Computed values

compound  system  theory  remark  result
bare GaN(10-10)  surface Ga atom (bonded to 3 N, and to Cl of the adsorbate; 0.1 Å below the adsorbate-free surface's top heavy atom; Ga-N 1.82 to 1.94 Å, Ga-adsorbate Cl 2.31 Å; one of 2 alike) beside intact adsorbed Si2Cl6, coverage 1.01 per nm²  r²SCAN ΔSCF on r²SCAN+rVV10 geometries  its lab check passed, but had no case like this; partly dissociated, with a bond stretched by over 18%; at best metastable, as a reacted form is lower  core-level Ga 2p3/2 binding-energy shift (relative to the substrate's own line) 0.26 eV; initial-state part of the Ga 2p3/2 shift (relative to the substrate's own line) 0.18 eV; final-state (screening) part of the Ga 2p3/2 shift (relative to the substrate's own line) 0.08 eV
bare β-Ga2O3 (010) surface  surface Ga atom (bonded to 5 O; 1.7 Å below the adsorbate-free surface's top heavy atom) beside the adsorbed product of the step TiCl4 → TiCl3* + Cl*, adsorption density 0.73 nm⁻²  HSE06 ΔSCF on r²SCAN+rVV10 geometries  its lab check passed, but had no case like this; the surface is metastable, as it has a lower form; the product may have lower forms  core-level Ga 2p3/2 binding-energy shift (relative to the substrate's own line) 0.82 eV